Calculations on a La_Hf-Sn_Hf pair in monoclinic HfO2 (space group P2_1/c, #14) (charge -1, atom: O with 1 Sn at 1.97 Å, 1 Hf at 2.06 Å and 1 La at 2.26 Å, 2.0 Å from the defect) with r2SCAN yield a ground-state partial charge on oxygen from Bader analysis of -1.30 e and a change in O Bader charge relative to the perfect crystal of -0.01 e.